First-principles data

HfGeSiN4 [Cm] by PBEsol => lowest optical phonon at the zone centre (negative if imaginary) 45.32 cm⁻¹
MgCdZnO3 [Imm2], uniaxial [100] strain of +3% by PBE => lowest optical phonon at the zone centre (negative if imaginary) 83.76 cm⁻¹
La3Y3TaNbS14 [P1] by MACE-MPA-0 (machine-learned potential) => lowest optical phonon at the zone centre (negative if imaginary) 36.44 cm⁻¹
cubic trilithium bismuthide [Fm-3m], (001) biaxial strain, ε = -1.2% by PBE => lowest optical phonon at the zone centre (negative if imaginary) 156.0 cm⁻¹
InBSeF4 [F-43m] by SevenNet-l3i5 (machine-learned potential) => lowest optical phonon at the zone centre (negative if imaginary) -81.57 cm⁻¹
CuAu-ordered Ga2PAs by GFN1-xTB (tight binding) => lowest optical phonon at the zone centre (negative if imaginary) 75.33 cm⁻¹
HfRuTi2O8 [P422] by PET-OMat-S (machine-learned potential) => lowest optical phonon at the zone centre (negative if imaginary) 120.2 cm⁻¹
TiMoN2 [P6_3/mmc], (0001) biaxial strain, ε = -3% by r2SCAN => lowest optical phonon at the zone centre (negative if imaginary) 138.1 cm⁻¹
K2GaBO4 [F-43m], pressurized to 5 GPa by PBEsol => lowest optical phonon at the zone centre (negative if imaginary) -240.1 cm⁻¹
CuIn2SnO6 [P-6m2] by MACE-MPA-0 (machine-learned potential) => lowest optical phonon at the zone centre (negative if imaginary) -32.46 cm⁻¹
AsF5 [I4/m] by PBE+D3(BJ) => lowest optical phonon at the zone centre (negative if imaginary) -110.8 cm⁻¹, mean electronic relative permittivity 2.156, long-wavelength refractive index (mean over directions) 1.468, birefringence (extraordinary less ordinary index) 0.091
wurtzite cadmium monoxide, (11-20) biaxial strain, ε = +1% by PET-OMat-S (machine-learned potential) => lowest optical phonon at the zone centre (negative if imaginary) 62.42 cm⁻¹
wurtzite ZnS [P63mc], +0.75% uniaxial strain along [0001] by PET-OMat-S+D3(BJ) (machine-learned potential) => lowest optical phonon at the zone centre (negative if imaginary) 70.54 cm⁻¹
Al2PAs [R3m] by SevenNet-0+D3(BJ) (machine-learned potential) => lowest optical phonon at the zone centre (negative if imaginary) 95.22 cm⁻¹
TaSiC2 [P3m1] by MACE-MPA-0 (machine-learned potential) => lowest optical phonon at the zone centre (negative if imaginary) 39.67 cm⁻¹
wurtzite zinc monoselenide [P6_3mc], (10-10) biaxial strain, ε = +1.2% by PBE => lowest optical phonon at the zone centre (negative if imaginary) 52.97 cm⁻¹
HfSc2Fe [P4/mmm] by PET-OMat-S (machine-learned potential) => lowest optical phonon at the zone centre (negative if imaginary) 96.76 cm⁻¹
MgGeN2 [P3m1], +1% biaxial strain in the (0001) plane, other dimensions held by PBEsol => lowest optical phonon at the zone centre (negative if imaginary) 157.7 cm⁻¹
YAl4N5 [I4/mmm] by r2SCAN => lowest optical phonon at the zone centre (negative if imaginary) -184.8 cm⁻¹
KRbGe2O3 [R-3m] by LDA => lowest optical phonon at the zone centre (negative if imaginary) 62.03 cm⁻¹
cubic zirconium(III) nitride, (001) biaxial strain, ε = +1% by LDA => lowest optical phonon at the zone centre (negative if imaginary) 479.9 cm⁻¹
NaSrIn3P4 [P-43m] by RPBE+D3 => lowest optical phonon at the zone centre (negative if imaginary) 61.16 cm⁻¹
CSi9 [Imm2] by GFN1-xTB (tight binding) => lowest optical phonon at the zone centre (negative if imaginary) 107.8 cm⁻¹
trigonal Se [P3221], +0.8% biaxial strain in the (10-10) plane by PET-OMat-S+D3(BJ) (machine-learned potential) => lowest optical phonon at the zone centre (negative if imaginary) 112.3 cm⁻¹